DFT results

hybrid DFT (HSE06) run on MgBeZnSe3 (magnesium beryllium zinc selenide) in No. 156, shear strain of +2.4% between the [1-100] and [0001] directions finished: theoretical smallest direct gap = 3.204 eV
DFT (PBEsol) run on BeZn4SeTe4 in Imm2, +0.5% biaxial strain in the (100) plane (remark: without LO-TO splitting) finished: highest zone-center phonon = 465 cm-1